Q: What does harmonic transition-state theory on optB88-vdW//rev-vdW-DF2 give for the reaction CHCO* → CH* + CO* on Ru(10-11) (remark: the same calculation in rev-vdW-DF2 missed its lab check on barriers)?
A: The log10 of the forward rate constant in s⁻¹ (200 °C) is 9.2, the log10 of the forward rate constant in s⁻¹ (300 °C) is 10.0, the log10 of the forward rate constant in s⁻¹ (400 °C) is 10.5 and the log10 of the backward rate constant in s⁻¹ (300 °C, per site at unit coverages) is -1.7.

Q: What does RPBE-D3//r2SCAN+rVV10 give for H₂S on the (0001) face of low-quartz SiO₂ bearing 9.7 geminal silanol groups per nm² (molecular adsorption, coverage 0.70 nm⁻²) (remark: the same calculation in r2SCAN+rVV10 missed its lab check)?
A: The adsorption energy (negative if bound) is -0.21 eV.

Task: estimate the HSE06 ΔSCF on r2SCAN+rVV10 geometries result for a C atom (bonded to H and 2 C; one of 5 alike) of intact adsorbed benzaldehyde on surface-hydroxylated m-HfO₂(-111) (2.3 OH_t and 2.3 OH_br per nm²) (adsorption density 0.76 nm⁻²) (remark: its lab check passed, but had no case like this).
Answer: core-level C 1s binding energy (from the vacuum level of the adsorbate-free surface, calibrated to one measured line) 290.73 eV

Task: estimate the r2SCAN+rVV10 result for the band of the bend of SiH bonded to three Si (2 modes per cell) at the reacting site after the step GeH4(g) → GeH3* + H* (at two bonded surface atoms (bare Si and bare Si)) on otherwise H-covered Si(110) (1.3 nm² cell) (remark: not checked against measurements; this method's intensities are noisy on Si and Ge, and weak ones by twofold or more; the product may have lower forms).
Answer: infrared intensity (per cell, field normal to the surface) 1.1 km/mol

Q: What does dielectric-dependent range-separated hybrid r2SCAN give for Ta substitutional at the Pt site of freestanding single-layer 1T-PtSe₂ (remark: such values missed their lab check)?
A: The transition level above valence band (+1/0) is 1.34 eV, the transition level below conduction band (+1/0) is 1.13 eV, the transition level relative to the vacuum level (+1/0) is -5.10 eV, the transition level above valence band (0/-1) is 2.19 eV, the transition level below conduction band (0/-1) is 0.28 eV and the transition level relative to the vacuum level (0/-1) is -4.25 eV.

Task: estimate the HSE06 result for interstitial H near the interface of SiO2 on Si(111) (0.1 Å into the amorphous SiO2 from interface 2, bonded to 2 Si at charge +1, bonded to 1 Si at charge -1) (remark: one site in one model; this method missed its lab check; includes rebonding).
Answer: mass-weighted displacement ΔQ between the charge states (+1/-1) 5.8 amu^½ Å

Task: estimate the RPBE on r2SCAN geometries result for Co diffusion by exchange with a vacancy in tungsten in Im-3m (substituting for W, as a complex with a vacant W site) (remark: the same calculation in r2SCAN missed its lab check on differences between solutes).
Answer: activation energy of diffusion with equilibrium vacancies 4.66 eV and activation energy of diffusion at a fixed vacancy concentration 1.41 eV

Task: estimate the r2SCAN result for a Zn atom (neighbours O at 1.88, 1.94, 1.97 and 2.01 Å; nearest metal Ga at 2.98 Å; 5.96 Å from the defect) at an O vacancy holding one H (charge 0; as H on metal; the missing O was bonded to 4 Zn; nearest metals Zn at 1.7 Å, Zn at 2.0 Å, Zn at 2.3 Å, Zn at 2.7 Å and Zn at 3.2 Å) in amorphous Ga-Zn oxide (Ga:Zn = 1:2) (remark: a learned potential made the glass; it may ionize in a larger cell; this form is never the stable one in HSE06).
Answer: net s spin on the atom (in its PAW sphere) 0.003 electrons, net p spin on the atom (in its PAW sphere) 0.004 electrons and net d spin on the atom (in its PAW sphere) 0.003 electrons

Task: estimate the PBEsol ΔSCF on r2SCAN geometries result for the complex formed by a F atom occupying a N lattice site and an O atom occupying a N lattice site in hexagonal gallium nitride (charge +1, atom: O with 4 Ga at 1.95 to 2.11 Å, part of the defect) (remark: such values missed their lab check).
Answer: core-level O 1s binding-energy shift (relative to O on N's site at charge +1) -0.47 eV

Q: What does ωB97M-V/C-PCM//B3LYP-D4 give for the aqueous cleavage of the Si-O bond of Si(OSiH3)(OH)2-OSiH3 (a cluster model of SiO2) by water (helped by acetic acid) (3 additional explicit water molecules, 1 M etchant, associative mechanism) (remark: this method missed its lab check; the change with temperature is unreliable)?
A: The log10 of the Eyring rate per bond in s⁻¹ (80 °C, 1 mol/L of etchant) is -2.4.

Task: estimate the rev-vdW-DF2//r2SCAN+rVV10 result for the reaction C4H7O* + H2O → butanal + OH* at a full inhibitor layer of butanal (bound by butanal → C4H7O* + ½ H2; 5.9 per nm²) on bare Mo(110) slab (1.54 nm² supercell) (remark: r2SCAN+rVV10 missed its lab check on layers' densities and losses; a higher saddle may lie on the way; the reference surface relaxed to a lower form).
Answer: activation barrier (from the adsorbed state) 0.60 eV and transition-state energy (relative to the separated reactants) 0.52 eV

Q: What does PBEsol ΔSCF on r2SCAN+rVV10 geometries give for an F atom (bonded to Mo; F-Mo 1.82 Å; one of 4 alike) of intact adsorbed MoF6 on a-Al₂O₃ (7.2 F/nm²) (adsorption density 0.90 nm⁻²) (remark: not checked against measurements; one small patch, and a learned potential made the glass; the surface is metastable, as it has a lower form; at best metastable, as a reacted form is lower; less sure, as electrons probably drifted into a level that the hole pulls down)?
A: The core-level F 1s binding-energy shift (relative to F bonded to Mo in gaseous MoF6) is -0.23 eV.

Task: estimate the r2SCAN+rVV10 result for a full inhibitor layer of butylphosphonic acid (bound by BuPO3H2 + OH* → PC4H10O3* + H2O) on hydroxylated ZrO₂(-111) in the monoclinic phase, with 4.5 bridging OH/nm² (1.33 nm² slab cell, inhibitor loading 4.5 molecules/nm²) (remark: some protons have moved).
Answer: mean length of the O-Zr bonds to the surface 2.25 Å, mean length of the P-Zr bonds to the surface 2.89 Å, mean Bader charge of a molecule's largest adsorbed fragment -0.86 e and change in the cell's dipole moment from the uninhibited surface (positive if its positive end points outward) 0.51 e Å

Q: What does r2SCAN give for an O atom (bonded to 2 In and 1 Zn; 3.11 Å from the defect) at interstitial H (charge -1; as H on metal; nearest metals In at 1.8 Å, In at 2.8 Å, Zn at 3.1 Å, Ga at 3.1 Å and Zn at 3.3 Å) in amorphous InGaZnO4 (cooled at 270 K/ps) (remark: not checked against measurements; a learned potential made the glass; usually not the lowest form at this charge; without the cell's charged background, about 0.2 eV higher per unit of positive charge; with the core hole its sign may differ)?
A: The initial-state O 1s binding-energy shift (relative to its element's mean in the defect-free film) is -0.42 eV and the initial-state O 1s binding-energy shift (relative to the same atom without the defect) is 0.08 eV.

Task: estimate the HSE06 result for the complex formed by the H interstitial and the H interstitial in sinoite (disilicon dinitride oxide) (charge +1, spin 1/2, about C1 symmetry, nucleus: Si with 1 O at 1.61 Å and 3 N at 1.70 to 1.82 Å, 3.35 Å from the atom with the most spin) (remark: this charge is never the stable one; the isotropic part lacks core polarization).
Answer: isotropic ²⁹Si hyperfine coupling a 2.06 MHz and axial ²⁹Si hyperfine coupling b (A∥ = a + 2b) -0.36 MHz

Q: What does r2SCAN give for the Shockley partial with its Burgers vector at 90° to the dislocation line in carbon in Fd-3m (Burgers vector 1/6⟨112⟩, line along ⟨110⟩, glide plane (111), core structure: glide set, with the double-period reconstruction, dipole array with cores 12 Å apart) (remark: not checked against measurements)?
A: The smallest bond angle (at the core) is 94 degrees, the largest bond angle (at the core) is 133 degrees, the lowest change in an atom's Voronoi volume from the bulk (at the core) is -7.9 % and the highest change in an atom's Voronoi volume from the bulk (at the core) is 11.8 %.

Q: What does r2SCAN give for arsenic on Si sites in the B20 CoSi(001) / Ti-terminated TiN(111) coincidence interface (solute on an Si site, 1.2 Å from the interface, 1.15 nm²/solute, 6:15 matched surface cells, rotated 0°, TiN strained by 1.5%/-2.4%) (remark: not checked against measurements; an idealized interface, with no sites tried inside the TiN; the host has moments that may be an artifact; the interface was relaxed in a higher electronic state)?
A: The segregation energy from a substitutional site in bulk CoSi (negative if bound) is -0.80 eV.

Q: What does binary-encounter-Bethe (BEB) theory on Hartree-Fock orbitals with an ωB97M-V threshold give for gaseous C2H3Cl (name: chloroethylene) (remark: not checked against measurements)?
A: The total electron-impact ionization cross section at 12 eV is 0.289 Å², the total electron-impact ionization cross section at 15 eV is 1.04 Å², the total electron-impact ionization cross section at 20 eV is 2.72 Å², the total electron-impact ionization cross section at 30 eV is 5.25 Å², the total electron-impact ionization cross section at 50 eV is 7.36 Å² and the total electron-impact ionization cross section at 70 eV is 7.79 Å².

Q: What does scalar-relativistic Hartree-Fock give for the isolated neutral Y–Tc diatomic system (lowest electronic state found, relative to the separated-atom limit) (remark: not checked against measurements)?
A: The interaction energy (1.3 Å apart) is 46.81 eV, the interaction energy (1.4 Å apart) is 29.65 eV, the interaction energy (1.5 Å apart) is 18.98 eV, the interaction energy (1.6 Å apart) is 12.13 eV, the interaction energy (1.8 Å apart) is 5.341 eV and the interaction energy (2 Å apart) is 2.583 eV.

Task: estimate the optB88-vdW//rev-vdW-DF2 result for a layer of adsorbed CH on Si-terminated HfSi(210) (lattice parameters b < c < a) (surface cell area 1.07 nm²) (remark: not checked against measurements).
Answer: mean formation energy per adsorbate (11.2 per nm², against CH4(g) and H2(g)) 1.56 eV

Task: estimate the r2SCAN result for an O atom (bonded to 4 Zn; 3.14 Å from the defect) at interstitial H (charge +1; as a hydroxyl; nearest metals Zn at 2.4 Å, Zn at 2.4 Å, In at 2.5 Å, Zn at 2.8 Å and In at 2.9 Å) in a-In–Ga–Zn–O with cation ratio In:Ga:Zn = 5:1:6 (remark: such values missed their lab check; a learned potential made the glass; the sign means little, as η is near 1).
Answer: quadrupole coupling C_Q of ¹⁷O 2.28 MHz and field-gradient asymmetry η 0.92

Task: estimate the r2SCAN+rVV10 result for the perovskite compound SrSnO₃ ((111)-oriented film under -2% biaxial strain, space group P21/c) (remark: not checked against measurements).
Answer: mean bond length of Sr 2.637 Å, shortest bond of Sr 2.474 Å, effective coordination number of Sr 8.2, largest displacement of Sr from its ideal site 0.19 Å, mean bond length of Sn 2.042 Å and shortest bond of Sn 2.036 Å

Task: estimate the RPBE//rev-vdW-DF2 result for the surface reaction CH₂N(a) → CH₂(a) + N(a) on the Si termination of TiSi(210) (unit cell axes b < c < a).
Answer: activation barrier from the adsorbed reactant 1.59 eV

Q: What does r2SCAN+rVV10//rev-vdW-DF2 give for HCOO on the (111) surface of rhodium precovered with 4.0 carbon atoms per nm² (surface cell area 1.01 nm²) (remark: the same calculation in rev-vdW-DF2 missed its lab check on clean surfaces; the slab's lower magnetic state isn't used)?
A: The formation energy (against H2O(g), CH4(g) and H2(g)) is 1.43 eV and the change in adsorption energy from the clean surface (positive if weaker) is 0.26 eV.